{"compound": "VFe4AlSi2", "space_group": "R-3m", "system": "(11-20) surface, 9.8 Å film", "method": "PET-OMat-S (machine-learned potential)", "surface energy per unit area [J m⁻²]": 2.32}
{"compound": "Al3In2PAs4", "space_group": "P1, #1", "system": "silicon substituting for phosphorus, 1 in 4", "method": "r2SCAN+SOC", "remark": "doubtful: it includes the strain energy of another functional's geometry", "energy of substitution [eV]": 2.37}